First-principles data

We ran PBEsol (partly with r2SCAN force constants) + T-matrix and Boltzmann transport on a substitutional scandium impurity at the silicon site (ScSi) in 4H-SiC (4H polytype, quasicubic silicon site, -1 charge state, defect density 1 × 10²⁰ cm⁻³, without phonon-electron scattering) (remark: the same calculation in r2SCAN missed its lab check on dopants that give free carriers; the defect's scattering is probably a little low; from a small supercell, whose images affect the defect strongly) and found that its average inverse relaxation time for phonon-defect scattering at 2 THz (force-constant change ΔK only) is 0.30 ns⁻¹, its average inverse relaxation time for phonon-defect scattering at 3 THz (force-constant change ΔK only) is 1.7 ns⁻¹, its average inverse relaxation time for phonon-defect scattering at 4 THz (force-constant change ΔK only) is 7.4 ns⁻¹, its average inverse relaxation time for phonon-defect scattering at 6 THz (force-constant change ΔK only) is 170 ns⁻¹, its average inverse relaxation time for phonon-defect scattering at 8 THz (force-constant change ΔK only) is 100 ns⁻¹ and its average inverse relaxation time for phonon-defect scattering at 12 THz (force-constant change ΔK only) is 40 ns⁻¹.